- orthorhombic CaAg5Al7 (Imm2), (101) surface: the study of adsorption in HSE06 (starting from r2SCAN's structures) (remark: on one of two sides that nearly tie) HSE06-calculated ΔΔE_ads(COOH − HCOO) 1.293 eV, HCOO adsorption energy (HSE06) -2.59 eV